Simulation summary

Formula  Case  Method  Remark  Result
InGaZnO4 (amorphous, low density, 4.75 g/cm³)  O atom (bonded to 2 In and 2 Zn at 1.96 to 2.24 Å), defect-free, quenched sample 7  LAK on r2SCAN geometries  such values missed their lab check; a learned potential made the glass  ¹⁷O C_Q 1.64 MHz
amorphous mixed oxide of indium, gallium and zinc in the atomic proportions 2:3:1  O atom (bonded to 1 In and 3 Ga at 2.01 to 2.18 Å), defect-free, quenched sample 1  r2SCAN with semicore states  such values missed their lab check; a learned potential made the glass  ¹⁷O C_Q -2.58 MHz
In-Zn-O in the amorphous phase (In:Zn at. ratio 1:2)  O atom (bonded to 1 In and 3 Zn; 3.71 Å from the defect) at interstitial H (charge -1; as a hydroxyl; nearest metals Zn at 2.4 Å, In at 2.4 Å, In at 2.8 Å, Zn at 3.0 Å and In at 3.0 Å)  r²SCAN  such values missed their lab check; a learned potential made the glass; it may ionize in a larger cell; metals trap two of the electrons, and in HSE06 such forms are almost never as stable as charge +1  ¹⁷O C_Q 2.88 MHz; electric-field-gradient (EFG) asymmetry η 0.79
Ga-Zn-O in the amorphous phase (Ga:Zn at. ratio 5:1)  O atom (bonded to 2 Ga and 1 Zn; 3.19 Å from the defect) at interstitial H (charge -1; as a hydroxyl; nearest metals Ga at 2.3 Å, Zn at 2.4 Å, Ga at 2.5 Å, Ga at 2.6 Å and Ga at 2.7 Å)  HSE06 on r2SCAN geometries  such values missed their lab check; a learned potential made the glass; metals trap two of the electrons, and in HSE06 such forms are almost never as stable as charge +1; includes a lasting rearrangement of the glass  ¹⁷O C_Q 4.52 MHz
amorphous In-Ga-Zn oxide (In:Ga:Zn = 2:2:1)  O atom (bonded to 2 In and 1 Ga at 1.92 to 2.17 Å), defect-free, quenched sample 6  r²SCAN  such values missed their lab check; a learned potential made the glass  ¹⁷O C_Q 4.86 MHz; electric-field-gradient (EFG) asymmetry η 0.58
amorphous mixed oxide of indium, gallium and zinc in the atomic proportions 1:1:2  O atom (bonded to 2 In and 1 Zn; 2.64 Å from the defect) at an O vacancy (charge +2; the missing O was bonded to 2 In and 1 Ga; nearest metals In at 2.2 Å, Ga at 2.5 Å, In at 2.5 Å, Zn at 3.4 Å and In at 3.9 Å)  LAK on r2SCAN geometries  such values missed their lab check; a learned potential made the glass; includes a lasting rearrangement of the glass  ¹⁷O C_Q 4.59 MHz
amorphous mixed oxide of indium, gallium and zinc in the atomic proportions 2:1:2  O atom (bonded to 2 In and 1 Ga; 2.59 Å from the defect) at interstitial H (charge -1; as a hydroxyl; nearest metals Zn at 2.6 Å, In at 2.7 Å, In at 2.7 Å, In at 2.8 Å and Zn at 3.0 Å)  r²SCAN  such values missed their lab check; a learned potential made the glass; metals trap two of the electrons, and in HSE06 such forms are almost never as stable as charge +1; includes a lasting rearrangement of the glass  ¹⁷O C_Q 5.20 MHz; electric-field-gradient (EFG) asymmetry η 0.51
amorphous mixed oxide of indium, gallium and zinc in the atomic proportions 4:2:3  O atom (bonded to 1 In and 2 Zn at 1.92 to 2.09 Å), defect-free, quenched sample 3  r²SCAN  such values missed their lab check; a learned potential made the glass  ¹⁷O C_Q 4.83 MHz; electric-field-gradient (EFG) asymmetry η 0.58
amorphous mixed oxide of indium, gallium and zinc in the atomic proportions 5:1:6  O atom (bonded to 1 In and 3 Zn; 2.82 Å from the defect) at interstitial H (charge -1; as H on metal; nearest metals In at 2.1 Å, In at 2.2 Å, In at 2.2 Å, In at 2.9 Å and Zn at 2.9 Å)  HSE06 on r2SCAN geometries  such values missed their lab check; a learned potential made the glass; usually not the lowest form at this charge  ¹⁷O C_Q -3.35 MHz
In-Ga-O in the amorphous phase (In:Ga at. ratio 1:1)  O atom (bonded to 1 In and 2 Ga; 2.83 Å from the defect) at interstitial H (charge +1; as a hydroxyl; nearest metals In at 2.7 Å, Ga at 2.7 Å, In at 2.7 Å, Ga at 2.8 Å and In at 2.9 Å)  r²SCAN  such values missed their lab check; a learned potential made the glass; includes a lasting rearrangement of the glass  ¹⁷O C_Q 6.66 MHz; electric-field-gradient (EFG) asymmetry η 0.17
amorphous mixed oxide of indium, gallium and zinc in the atomic proportions 3:1:2  O atom (bonded to 4 In; 3.37 Å from the defect) at an O vacancy holding one H (charge +1; as H on metal; the missing O was bonded to 3 In; nearest metals In at 2.0 Å, In at 2.0 Å, In at 2.2 Å, Ga at 3.5 Å and Zn at 3.7 Å)  LAK on r2SCAN geometries  such values missed their lab check; a learned potential made the glass  ¹⁷O C_Q 3.33 MHz
amorphous Ga-Zn oxide (Ga:Zn = 1:1)  O atom (bonded to 2 Ga and 1 Zn at 1.83 to 1.98 Å), defect-free, quenched sample 2  r²SCAN  such values missed their lab check; a learned potential made the glass  ¹⁷O C_Q 3.93 MHz; electric-field-gradient (EFG) asymmetry η 0.52